{"compound": "Pb2ZrHfO6", "space_group": "P4mm", "method": "GW (G0W0 from PBE)", "computed lowest direct bandgap [eV]": 3.294}
{"compound": "Hf5GaSn3 intermetallic", "space_group": "P63/mcm, #193", "system": "-1.5% uniaxial strain along [1-100]", "method": "PBEsol", "V/N [A^3/atom]": 20}
{"compound": "indium sodium oxide (InNa3O2)", "space_group": "Pmmm, #47", "method": "PBEsol", "density [g/cm³]": 3.473, "average nearest-neighbor distance ⟨d_NN⟩ [angstrom]": 2.256, "lattice constant a [angstrom]": 3.383, "lattice parameter b [angstrom]": 4.412, "unit-cell parameter c [angstrom]": 6.912, "average of the 2 shortest interatomic distances from the Na site [angstrom]": 2.307}
{"compound": "Mg6CdZnSe8", "space_group": "Cmmm", "system": "+1% biaxial strain in the (100) plane", "method": "LDA", "lattice constant a [angstrom]": 7.595, "lattice parameter b [angstrom]": 21.88, "unit-cell parameter c [angstrom]": 3.847, "density [g/cm³]": 4.962, "average nearest-neighbor distance ⟨d_NN⟩ [angstrom]": 2.688, "shortest Zn nearest-neighbour distance [angstrom]": 2.616}
{"compound": "Rb3Au3Sb2", "space_group": "R-3m", "system": "-2.25% uniaxial strain along [0001]", "method": "PBEsol+D3(BJ)", "electron effective mass m* [m_0]": 0.16}
{"compound": "NiFe intermetallic", "space_group": "Pm-3m, #221", "method": "LDA", "density of states within about 0.2 eV of the Fermi energy [states/eV per atom]": 1.582, "mean magnitude of the group velocity on the Fermi surface [10⁵ m/s]": 2.472, "electron spin polarization in an energy window around E_F [%]": -79.84, "maximum atom-resolved spin moment [Bohr magnetons]": 2.592, "lab value": "Fe0.5Ni0.5 (alloy, Fm-3m): ordered moment = 2.6 μB (for Fe, neutron diffraction and magnetometry)"}
{"compound": "NbAl intermetallic", "space_group": "P4/mmm, #123", "method": "PBE", "density [g/cm³]": 5.908, "average nearest-neighbor distance ⟨d_NN⟩ [angstrom]": 2.835, "lattice constant a [angstrom]": 2.835, "unit-cell parameter c [angstrom]": 4.192, "average of the 12 shortest interatomic distances from the Nb site [angstrom]": 2.879}
{"compound": "zirconium vanadium carbide (ZrVC2)", "space_group": "P4/mmm, #123", "method": "PBEsol", "second-order elastic constant C13 [GPa]": 108.6, "second-order elastic constant C33 [GPa]": 575.6, "second-order elastic constant C44 [GPa]": 162.2, "directionally averaged bare plasma frequency [eV]": 4.601, "unscreened plasma energy in the basal plane [eV]": 4.144, "c-axis Drude plasma frequency [eV]": 5.400}
{"compound": "In2TeSe", "system": "two-dimensional (2D) nanosheet", "method": "PET-OMat-S (machine-learned potential)", "average two-dimensional elastic modulus E_2D [N/m]": 41.59}
{"compound": "cobalt nickel silicide (Co3Ni2Si10)", "space_group": "I4/mmm, #139", "method": "PBE", "ΔE_f [eV per atom]": -0.5}
{"compound": "zinc blende AlP", "system": "+0.8% biaxial strain in the (001) plane", "method": "PBEsol+D3(BJ)", "direction-averaged hole mass m_h (harmonic mean) [m_0]": 0.407, "energy difference ΔE with respect to the unstrained lattice [meV per atom]": 0.950, "average in-plane normal stress (+ tensile, − compressive) [GPa]": 0.978}
{"compound": "TaNbN2", "space_group": "Pmm2", "method": "r2SCAN", "lattice constant a [angstrom]": 2.883, "lattice parameter b [angstrom]": 2.947, "unit-cell parameter c [angstrom]": 10.21, "density [g/cm³]": 11.56, "average nearest-neighbor distance ⟨d_NN⟩ [angstrom]": 2.223}
{"compound": "WC-type MoC", "system": "on the lattice of MoN", "method": "PBEsol", "density of states within about 0.2 eV of the Fermi energy [states/eV per atom]": 0.206, "mean magnitude of the group velocity on the Fermi surface [10⁵ m/s]": 5.636}
{"compound": "hafnium zirconium oxide (HfZrO4)", "space_group": "P21/m, #11", "system": "-0.8% biaxial strain in the (001) plane", "method": "PBEsol", "computed lowest direct bandgap [eV]": 4.259}
{"compound": "NbN", "space_group": "P-62m", "method": "PBE", "density [g/cm³]": 7.738, "average nearest-neighbor distance ⟨d_NN⟩ [angstrom]": 2.086, "lattice constant a [angstrom]": 5.228, "unit-cell parameter c [angstrom]": 2.908, "shortest Nb nearest-neighbor distance [angstrom]": 2.042, "lab value": "NbN (cubic, Fm-3m): density = 8.47 g/cm³ (298 K)"}
{"compound": "cadmium lead selenide (CdPbSe2)", "space_group": "R-3m, #166", "method": "MACE-MPA-0 (machine-learned potential)", "ΔE_f [eV per atom]": -0.5}
{"compound": "barium strontium titanium oxide (BaSrTi2O6)", "space_group": "Cm, #8", "system": "+5.4% shear strain between [100] and [010]", "method": "PBE", "average nearest-neighbor distance ⟨d_NN⟩ [angstrom]": 2.048, "shortest Sr nearest-neighbour distance [angstrom]": 2.645, "distance from strontium to the furthest atom in its first coordination sphere [angstrom]": 3.052}
{"compound": "Hg2Cd2O3Te", "space_group": "P4/mmm", "method": "MACE-MPA-0 (machine-learned potential)", "ΔE_f [eV per atom]": -0.4}
{"compound": "Ge5Si", "space_group": "Imm2, #44", "system": "+1.5% biaxial strain in the (001) plane", "method": "r2SCAN", "computed lowest direct bandgap [eV]": 0.615}
{"compound": "Sn2GeSiO8", "space_group": "Cmmm, #65", "method": "MACE-MPA-0+D3(BJ) (machine-learned potential)", "lowest optical phonon frequency at Γ (imaginary shown as negative) [cm⁻¹]": 125.7}
{"compound": "Ga5P2As3", "space_group": "Imm2, #44", "system": "+2% uniaxial strain along [010]", "method": "PBEsol", "energy difference ΔE with respect to the unstrained lattice [meV per atom]": 3.083, "axial stress under uniaxial loading (tensile positive) [GPa]": 2.348}
{"compound": "tungsten molybdenum selenide (WMoSe4)", "space_group": "Pmma, #51", "system": "+3% biaxial strain in the (100) plane", "method": "GFN1-xTB (tight binding)", "V/N [A^3/atom]": 20}
{"compound": "lanthanum manganese iron silicide (La4MnFe3Si4)", "space_group": "P-4m2, #115", "system": "+4.5% biaxial strain in the (110) plane, other dimensions held", "method": "PBEsol", "average nearest-neighbor distance ⟨d_NN⟩ [angstrom]": 2.570, "shortest Fe nearest-neighbour distance [angstrom]": 2.344, "distance from iron to the furthest atom in its first coordination sphere [angstrom]": 2.352}
{"compound": "Rb3LiGe4", "space_group": "Pnma", "system": "on the lattice of K3LiGe4", "method": "PBE+D3(BJ)", "electron effective mass m* [m_0]": 0.72}